{"compound": "MgZnSe2", "space_group": "P-4m2", "system": "Ir on Mg's site, an ordered alloy", "method": "r2SCAN+rVV10 with HSE06 band edges", "highest stable charge [e]": 2, "lowest stable charge [e]": -1}
{"compound": "wurtzite gallium(III) nitride", "space_group": "P63mc, #186", "system": "indium–vacancy complex (InGa–VGa), charge 0, spin 3/2, about Cs symmetry, nucleus: Ga with 4 N at 1.92 to 1.94 Å, 1.94 Å from the atom with the most spin, mean of 2 alike", "method": "DD-PBE0 on HSE06 geometries", "remark": "the isotropic part lacks core polarization", "isotropic ⁶⁹Ga hyperfine coupling a [MHz]": -31.8, "axial ⁶⁹Ga hyperfine coupling b (A∥ = a + 2b) [MHz]": -0.38}
{"compound": "Ta-terminated (0001) face of θ-TaN", "system": "ordered monolayer of the thiol C12H26S (R-SH → RS* + ½ H2, R = dodecyl), 2-molecule cell, 3.84 molecules/nm²", "method": "rev-vdW-DF2", "remark": "not checked against measurements", "work function of the uncoated surface [eV]": 5.29}
{"compound": "Si(111), with one H on each top Si atom, then modified (added HCl: 3.5 per nm²)", "system": "recoil ejection of H from the surface, kick along the outward normal to the H atom, which has 1 H-Si bond to the surface and lies 0.20 Å below the highest atom, 1.15 nm² cell at 0 K", "method": "RPBE on r2SCAN geometries", "remark": "the same calculation in r2SCAN missed its lab check on differences between elements' cohesive energies", "frozen-atom removal energy (to take neutral H far away with every atom frozen) [eV]": 3.69}
{"compound": "intact Al-O bond near the Al2O3/4H-SiC interface on the (0001) face", "system": "1.3 Å into the amorphous Al2O3 from interface 1, the Si face, (0001), of 4H-SiC against Al2O3, total charge 0, reaction: Al-O + H2O → Al-OH + H-O", "method": "HISS", "remark": "one path at one site in one model; an end point may not be fully relaxed; not checked against measurements", "forward barrier [eV]": 1.32, "reverse barrier [eV]": 0.19, "reaction energy (final less initial state) [eV]": 1.12}
{"compound": "fluorinated m-HfO2(-111) with 18.3 F/nm²", "system": "reaction Hf* + 4 F* + C2H6(g) → Hf vacancy + HfF3(C2H5)(g) + HF(g) at a top Hf atom (originally bonded to 6 F; already out on the surface, 6.3 Å from its lattice site), surface: rebuilt, cell area: 1.31 nm²", "method": "RPBE//r2SCAN+rVV10", "remark": "r2SCAN+rVV10 missed its lab check on which materials etch; the surface has many rebuilt forms, and lower ones may exist; the surface is metastable, as it has a lower form", "overall reaction energy per atom removed [eV]": 3.22}
{"compound": "α-quartz SiO2", "space_group": "P3221", "system": "Zr on Si's site next to interstitial Li, net spin 0 μB at charge +1 and 1 μB at charge 0", "method": "DD-r2SCAN", "remark": "such values missed their lab check", "emission width at 0 K (electron capture at charge +1) [eV]": 0.62, "emission width at 0 K (hole capture at charge 0) [eV]": 0.62}
{"compound": "substitutional N at the O site in a-InGaZnO with In:Ga:Zn = 2:3:1", "system": "E_F = CBM, chemical-potential references ½N2, ½O2", "method": "HISS", "remark": "a learned potential made the glass; not checked against measurements, and a related check on crystals missed", "standard deviation over sites of the formation energy (charge +1) [eV]": 0.59}